First-principles data

| compound | symmetry | case | theory | surface energy per unit area [J m-2] |
|---|---|---|---|---|
| ordered Ba$_{0.5}$Ca$_{0.5}$O(010) | Pnma | 7.3-Å-thick slab | r2SCAN+rVV10 | 1.09 |
| RuRh$_4$Al$_5$(110) | P4/mmm | 4.2-Å-thick slab | r2SCAN | 2.34 |